First-principles data

Crystal; Space group; Case; Theory; Remark; E_surf [J/m²]; observed
GeNiPtSi (010); P2₁/m; 7.2-Å-thick slab; r2SCAN; -; 1.57; -
MgO₂Zn (010); Pmc2₁; 5.7-Å-thick slab; MACE-MPA-0 (machine-learned potential); -; 0.89; -
TiZr; Pmmn; (100) surface, 9.2 Å film; EAM (force field); -; 1.56; -
GeNi₂Si (001); P2₁/m; 5.7-Å-thick slab; PBE; doubtful: it includes the strain energy of another functional's geometry; 1.47; -
stishovite (SiO2); P42/mnm; (100) surface, 6.4 Å film; MS2; doubtful: it includes the strain energy of another functional's geometry; 1.36; SiO2 (amorphous): mean surface energy 0.26 J/m² (296 K, total surface energy (enthalpy), heat of solution)
KSe₂Ti (11-20); R3m; 5.6-Å-thick slab; PBEsol; -; 0.36; -
wurtzite AlP (11-20); -; 9.7-Å-thick slab; revTPSS; doubtful: it includes the strain energy of another functional's geometry; 0.84; -
TiSi2-type Ge₂Ti (010); -; 6.5-Å-thick slab; PBE; -; 1.21; -
B₄MgTi (11-20); P6/mmm; 9.0-Å-thick slab; LDA; -; 3.72; -
N₂NaTa (11-20); R-3m; 7.8-Å-thick slab; PBEsol; -; 1.88; -
O₆PbSb₂ (11-20); P-31m; 8.1-Å-thick slab; PBE; -; 0.95; -
NiAs-type CrSb (11-20); -; 3.9-Å-thick slab; PBEsol; -; 1.01; -
HfCoNiSi2; I-4m2; (100) surface, 5.6 Å film; PBEsol; doubtful: it includes the strain energy of another functional's geometry; 2.63; -
C14 HfAl2; P63/mmc; (10-10) surface, 13.5 Å film; PBEsol; -; 1.86; -
Ge₄MoV (100); P2₁/m; 18.9-Å-thick slab; PET-MAD-S 1.6 (machine-learned potential); -; 1.78; -
beta-Sn3N4; P63/m; (0001) surface, 6.9 Å film; PBE; -; 1.48; -